Crystal; Space group; System; Functional; Difference in reflectivity between polarization directions at a wavelength of 555 nm [points]
K2MgSb; P4/nmm; -; r²SCAN; 1
Li2Ti3O6; #70; -; r²SCAN; 1
Ba3GaBi3PF2; #28; -; r²SCAN; 13
Na4Sn2P2Cl3; #166; -; r²SCAN; 3
Cs8AlO4; I-42m; wavelength: 555, thickness: 200; r²SCAN; 1
Sc18O4N13H; #123; -; r²SCAN; 2
RbNaMgSb; #129; -; r²SCAN; 35
Zn3In20SnO32; #215; -; r2SCAN+rVV10; 0
Zr3TiN4; #166; -; r²SCAN; 3
MgTaN2; #166; -; r²SCAN; 1
Ba3NTe; #221; -; r2SCAN+rVV10; 0
Mg2CoH6; #225; -; r²SCAN; 0
Mg6Ti2TaO5N4; P-3m1; -; r²SCAN; 64
Y4TaN5; #87; -; r²SCAN; 0
Ca8FeGe; #129; wavelength: 555, thickness: 10; r²SCAN; 4
Ba2SnSbO6; #225; -; r²SCAN; 0
Ge3Te2Se6; Cccm; -; r2SCAN+rVV10; 14
KMo4O6; #127; -; r²SCAN; 11
Sr21La6O26; #71; -; r²SCAN; 5
CuAl2S4; #227; -; r²SCAN; 0
Cs2LiCu5Se6; P42/nnm; -; r²SCAN; 1
Na2TlW2Mo2O12; #134; wavelength: 555, thickness: 200; GGA-PBEsol; 0
La4AsS3; #139; -; r²SCAN; 0
NaZrSe2; #166; -; r²SCAN; 6
Cs8Pt; #87; -; r²SCAN; 4
CsLiCu2Se3; P42/mmc; -; r²SCAN; 2
ScZr6N8; #225; -; r²SCAN; 0
Ac4AsS3; #65; -; r²SCAN; 1
SrTi3N4; R-3m; -; r²SCAN; 4
Ti7O9N2; #12; -; r²SCAN; 30
Bi2InO6; #136; -; r2SCAN+rVV10; 1
Cu3GaS4; #121; -; r²SCAN; 1